{"formula": "amorphous SiO₂ surface model (OH coverage = 4.1 nm⁻²)", "case": "band of the symmetric Si-C stretch of CH3 bonded to Si (mixed with the motion of the slab's own bonds; one mode per cell) at the reacting site before the step O-H* + O-SiMe2(NMe2)* → (O)2SiMe2* + HNMe2 (earlier: SiMe2(NMe2)2 binds at O-H and loses NMe2 as HNMe2), supercell cross-section 1.5 nm²", "xc": "GGA-PBEsol", "remark": "such values missed their lab check in r2SCAN+rVV10; one small patch, and a learned potential made the glass; less sure, as it couples to atoms that were held", "ν̃_harm [cm-1]": 698}
{"formula": "clean, 2×1-reconstructed (001) face of silicon", "case": "band of the antisymmetric deformation of CH3 bonded to Si (2 modes per cell) at the reacting site after the step SiH3CH3(g) → SiH2CH3* + H* (at the two atoms of one dimer (bare Si and bare Ge)), supercell cross-section 2.4 nm²", "xc": "r2SCAN+rVV10", "remark": "the product may have lower forms", "mean harmonic wavenumber weighted by IR intensity [cm-1]": 1438, "ω_harm (D in place of H) [cm-1]": 1038}
{"formula": "GaN(0001) with a full mixed monolayer on the first-layer Ga atoms (75% OH, 25% H₂O)", "case": "band of the Ga-O stretch of OH bonded to Ga (mixed with the torsion of OH bonded to Ga; motion of the slab's own bonds; 10 modes per cell), supercell cross-section 1.0 nm²", "xc": "rev-vdW-DF2", "remark": "the slab has an unscreened polarization field", "mean harmonic wavenumber weighted by IR intensity [cm-1]": 574}
{"formula": "hydroxylated monoclinic HfO2(-111), with 2.3 terminal OH and 2.3 bridging OH per nm²", "case": "band of the O-H stretch of OH bonded to Hf (3 modes per cell) at the reacting site before the step O-H* + HfI4 → O-HfI3* + HI, 1.3 nm² cell", "xc": "rev-vdW-DF2", "remark": "such values missed their lab check in r2SCAN+rVV10", "mean harmonic wavenumber weighted by IR intensity [cm-1]": 3684}
{"formula": "β-silicon nitride", "sg": "P6₃/m", "case": "Mg_Si-C_Si pair, charge 0, C1 symmetry, local vibrational mode: the 3rd highest of 4 found about its light atoms, mostly of atoms other than the defect's C, in a phonon gap", "xc": "r²SCAN", "remark": "its lab check passed, but had no case like this; further local modes may be missing", "ν_harm [cm-1]": 784, "harmonic LVM frequency (defect carbon as ¹³C instead of ¹²C) [cm-1]": 782}